| Compound | Case | Functional | Remark | Removal energy (at the easiest site found, with any ligands taken from the surface) [eV] |
|---|---|---|---|---|
| reorganized amorphous SiO2 surface with fluorine after HF adsorption to a coverage of 2.8 nm⁻² | removal of one surface atom as H2O(g), surface unit cell of 1.45 nm² | rev-vdW-DF2//r2SCAN+rVV10 | not checked against measurements; a rebuilt layer, which a real surface needn't reach; an upper bound; one patch of a glass that a learned potential made | 0.46 |
| silicon (100) surface, initially bare with p(2×2) buckled dimers, with 8.5 × 10¹⁴ H atoms/cm² adsorbed | removal of one surface atom as SiH2(g), surface unit cell of 1.18 nm² | HSE06//r2SCAN+rVV10 | not checked against measurements; a rebuilt layer, which a real surface needn't reach; an upper bound | 4.62 |
| Si0.5Ge0.5(100), with OH on each dimer's Si and H on its Ge, on alternate sides of the row, after replacing 3.3 OH per nm² by F | removal of one surface atom as GeF4(g), surface unit cell of 1.23 nm² | r2SCAN+rVV10 | not checked against measurements; an upper bound; one random arrangement of the alloy | 9.30 |
| Cu(100) slab, initially bare, with H surface coverage of 3.9 atoms per square nanometre | removal of one surface atom as CuH(g), surface unit cell of 1.01 nm² | rev-vdW-DF2//r2SCAN+rVV10 | not checked against measurements; an upper bound | 3.39 |
| germanium (100) surface, initially bare with p(2×2) buckled dimers, with 9.4 × 10¹⁴ Br atoms/cm² adsorbed | removal of one surface atom as GeBr2(g), surface unit cell of 1.28 nm² | r2SCAN+rVV10 | not checked against measurements; a rebuilt layer, which a real surface needn't reach; an upper bound | 0.97 |